Simulation summary

B-doped Σ7 (321)[-111] symmetric tilt grain boundary of fcc Ir, interstitial, 1.21 solute atoms per nm² by r²SCAN → shortest B-Ir distance 2.17 Å, Bader charge of the B solute 0.28 e, expansion normal to the boundary, relative to the clean one 0.04 Å
PH3 on unpassivated, bare Al(111), coverage 0.91 per nm², intact by rev-vdW-DF2 → shortest bond from adsorbate P to surface Al 2.56 Å
silicon (100) surface in the 2×1 reconstruction with one hydrogen atom bonded to each dimer atom, C atom (in C4H10AlO; bonded to H, O and 2 C) of the adsorbed product of the step Si-H* + AlMe2(OiPr) → Si-AlMe(OiPr)* + CH4, coverage 0.85 per nm² by HSE06 ΔSCF on r2SCAN+rVV10 geometries (remark: its lab check passed, but had no case like this; the product may have lower forms) → core-level C 1s binding energy (from the vacuum level of the adsorbate-free surface, calibrated to one measured line) 290.89 eV
Cu(111) (clean surface), reaction SiMe3(OMe) → SiMe3* + OMe* (SiMe3(OMe) = methoxytrimethylsilane), 0.88 nm² cell, gas at 10 Pa by transition-state theory on r2SCAN+rVV10 (remark: this method missed its lab check on sticking probabilities; the product can fall back, so it assumes a further step that takes 1 s; with estimated vibrations) → log10 of the net rate per site in s⁻¹, ignoring competing reactions (150 °C) -11.4, log10 of the net rate per site in s⁻¹, ignoring competing reactions (250 °C) -12.0, log10 of the net rate per site in s⁻¹, ignoring competing reactions (350 °C) -12.4, log10 of the net rate per site in s⁻¹, ignoring competing reactions (450 °C) -12.6
gas-phase reaction [ZrF4]2 → 2 ZrF4 by a collision-limit estimate on PBE0-D3(BJ) (remark: not checked against measurements) → log10 of an upper bound on the high-pressure rate constant in s⁻¹ (200 °C) 8.2, log10 of an upper bound on the high-pressure rate constant in s⁻¹ (300 °C) 9.8, log10 of an upper bound on the high-pressure rate constant in s⁻¹ (400 °C) 11.0
amorphous Ta2O5 between (001)-oriented TiN electrodes, interface 1 by LAK (remark: one small model of the interface; the same calculation in HSE06 failed its lab check) → electron barrier from the Fermi level to the oxide's CBM 0.40 eV
clean Si0.75Ge0.25(001)-2×1, strained to the lattice of Si (−1.0%), reaction GeH4(g) → GeH3* + H* (dissociative adsorption; GeH3 goes to the Ge atom and H to the Si atom) at the two atoms of one dimer (bare Si and bare Ge), 2.36 nm² cell by RPBE//r2SCAN+rVV10 (remark: not checked against measurements; one random arrangement of the alloy) → adsorption energy before reaction (negative if bound) 0.08 eV, reaction energy (from the separated reactants to the product, at the best site found) -1.35 eV
aqueous reaction H3PO4 + Ti(OH)3(OSi(OH)3) → Si(OH)3(OP(O)(OH)2) + Ti(OH)4, undissociated molecules at 1 mol/L in pure water, no explicit solvent by DLPNO-CCSD(T)/CBS//B3LYP-D4 plus ωB97M-V/SMD solvation (remark: checked against only a few measurements) → Gibbs energy of reaction at 25 °C 14.5 kJ/mol
α-cristobalite SiO2(101) with 4.9 Si-H per nm², etch step (*O)3SiH + HCl(g) → (*O)3SiCl + H2(g) (HCl replacing H), 1.63 nm² cell by transition-state theory on r2SCAN+rVV10 (remark: this method missed its lab check on barriers) → log10 of the rate of crossing the barrier in s⁻¹ (from the gas at 1 Torr, per free site, 25 °C) -21.6, log10 of the rate of crossing the barrier in s⁻¹ (from the gas at 1 Torr, per free site, 250 °C) -11.2, log10 of the rate of crossing the barrier in s⁻¹ (from the gas at 1 Torr, per free site, 600 °C) -5.5, log10 of the rate constant of crossing the barrier in s⁻¹ (from the adsorbed state, 25 °C) -16.2, log10 of the rate constant of crossing the barrier in s⁻¹ (from the adsorbed state, 250 °C) -4.2, log10 of the rate constant of crossing the barrier in s⁻¹ (from the adsorbed state, 600 °C) 2.2
the aqueous equilibrium [Ta(O2)2(OH)2(H2O)]⁻ ⇌ [Ta(O2)2(OH)3]²⁻ + H⁺, ligand, in any protonation state: peroxide by PBE0-D3(BJ)/SMD//B3LYP-D4 with 12 explicit outer waters (remark: the same calculation in ωB97M-V/SMD missed its lab check; the method's mean absolute error on like measurements is 2.2 log units) → pKa at 25 °C 7.4
chlorine transfer from adsorbed SiCl2N(CH3)2 to the Si-terminated (10-11) surface of hexagonal MoSi2 to form adsorbed SiClN(CH3)2 by rev-vdW-DF2 → Si-Cl distance in the transition state (breaking bond) 2.69 Å, magnitude of the transition state's imaginary frequency (rigid slab) 117 cm-1, net Bader charge on the adsorbate in the transition state -0.69 e, zero-point correction to the forward barrier -0.03 eV
isolated system of one neutral antimony atom and one neutral tantalum atom, lowest electronic state found, classical scattering by the repulsive part of the potential, by centre-of-mass energy by scalar-relativistic r2SCAN (remark: not checked against measurements) → momentum-transfer cross section (at 100 eV) 5.64 Å², momentum-transfer cross section (at 300 eV) 3.63 Å², momentum-transfer cross section (at 1000 eV) 2.07 Å², momentum-transfer cross section (at 3000 eV) 1.17 Å²